First-principles data

| crystal | space group | method | result |
|---|---|---|---|
| C15H14Br2N2O3 | #2 | r2SCAN+rVV10 | nearest-neighbour H–O distance 0.97 Å; nearest-neighbour H–N distance 1.03 Å; nearest-neighbour C–H distance 1.08 Å; nearest-neighbour C–O distance 1.23 Å; nearest-neighbour C–N distance 1.29 Å; dNN(C–C) 1.38 Å |
| Ba4PoSe3 | #47 | r2SCAN+rVV10 | nearest-neighbour Ba–Se distance 3.26 Å; nearest-neighbour Ba–Po distance 3.39 Å |
| Fe6OF11 | #1 | r2SCAN+U | nearest-neighbour Fe–O distance 1.81 Å; nearest-neighbour Fe–F distance 1.98 Å |
| V2LiO5 | #31 | r2SCAN+U | nearest-neighbour V–O distance 1.59 Å; nearest-neighbour Li–O distance 2.01 Å |
| FrN4 | #191 | r2SCAN+rVV10 | dNN(N–N) 1.13 Å; nearest-neighbour Fr–N distance 3.42 Å |
| NiZr2Sb | #11 | r2SCAN | nearest-neighbour Ni–Sb distance 2.58 Å; nearest-neighbour Zr–Ni distance 2.71 Å |
| C4H6N2O3 | P212121 | r2SCAN+rVV10 | nearest-neighbour H–O distance 1.04 Å; nearest-neighbour C–H distance 1.08 Å; nearest-neighbour C–O distance 1.22 Å; nearest-neighbour O–N distance 1.26 Å; dNN(N–N) 1.27 Å |
| TlHg6Na | #123 | r2SCAN | nearest-neighbour Na–Hg distance 3.23 Å; dNN(Hg–Hg) 3.26 Å; nearest-neighbour Hg–Tl distance 3.37 Å |
| Ga2Rh2Mg | #127 | r2SCAN | nearest-neighbour Rh–Ga distance 2.52 Å; nearest-neighbour Mg–Rh distance 2.72 Å |
| PtPSe4 | #12 | r2SCAN+rVV10 | nearest-neighbour P–Se distance 2.48 Å; nearest-neighbour Pt–Se distance 2.50 Å |
| CaRb6Br8 | #148 | r2SCAN+rVV10 | nearest-neighbour Ca–Br distance 2.91 Å; nearest-neighbour Rb–Br distance 3.41 Å |
| IrMnTi2 | #225 | r2SCAN | nearest-neighbour Ti–Ir distance 2.63 Å; nearest-neighbour Ti–Mn distance 2.63 Å |
| Pt4Pd5Si4 | #87 | r2SCAN | nearest-neighbour Pt–Si distance 2.41 Å; nearest-neighbour Pd–Si distance 2.50 Å |
| In2TlF4 | #1 | r2SCAN | nearest-neighbour In–F distance 2.09 Å; nearest-neighbour Tl–F distance 2.57 Å |
| CuPt-type AgPt | - | r2SCAN | dNN(Ag–Ag) 2.79 Å; dNN(Pt–Pt) 2.79 Å |
| RhZnTeO6 | #163 | r2SCAN | nearest-neighbour Te–O distance 1.94 Å; nearest-neighbour Rh–O distance 1.98 Å; nearest-neighbour Zn–O distance 2.13 Å |
| Sn2In2Sr3 | #71 | r2SCAN | dNN(In–In) 2.75 Å; nearest-neighbour In–Sn distance 2.86 Å; nearest-neighbour Sr–Sn distance 3.48 Å; nearest-neighbour Sr–In distance 3.49 Å |
| LiPb2YTe4 | P2/m | r2SCAN+rVV10 | nearest-neighbour Li–Te distance 3.05 Å; nearest-neighbour Y–Te distance 3.06 Å; nearest-neighbour Pb–Te distance 3.22 Å |
| WInO2 | #12 | r2SCAN+U | nearest-neighbour W–O distance 2.13 Å; nearest-neighbour In–O distance 2.31 Å |
| Mn2Pd6Pt | C2/m | r2SCAN | dNN(Pd–Pd) 2.70 Å; nearest-neighbour Mn–Pd distance 2.71 Å; nearest-neighbour Mn–Pt distance 2.74 Å |
| C2H10Cl2N2O | #14 | r2SCAN+rVV10 | nearest-neighbour H–O distance 0.98 Å; nearest-neighbour H–N distance 1.04 Å; nearest-neighbour C–H distance 1.09 Å; nearest-neighbour H–Cl distance 1.95 Å |
| PdY6P2Se3 | #12 | r2SCAN | nearest-neighbour Y–P distance 2.78 Å; nearest-neighbour Y–Pd distance 2.81 Å; nearest-neighbour Y–Se distance 2.87 Å |
| Co4Y2Si3P | #99 | r2SCAN | nearest-neighbour Co–P distance 2.22 Å; nearest-neighbour Co–Si distance 2.25 Å; nearest-neighbour Y–P distance 2.99 Å; nearest-neighbour Y–Si distance 3.00 Å |
| Al2V3C | #213 | r2SCAN | nearest-neighbour V–C distance 2.07 Å; dNN(Al–Al) 2.47 Å |